{"compound": "rhombohedral ordered K0.375Na0.625Cl", "space_group": "R-3m, no. 166", "method": "r²SCAN+rVV10", "E_form [eV/atom]": -2.18}
{"compound": "trigonal Ta3NbGe2C2", "space_group": "P3m1, no. 156", "method": "r²SCAN", "remark": "metallic, and in good metals electrons carry most of the heat", "Pugh's ratio B/G": 1.96, "longitudinal acoustic velocity [km s⁻¹]": 5.60, "transverse speed of sound [km s⁻¹]": 3.09, "average sound velocity [km s⁻¹]": 3.44, "Debye temp. [K]": 423, "minimum lattice contribution to the thermal conductivity [W/m·K]": 1.1}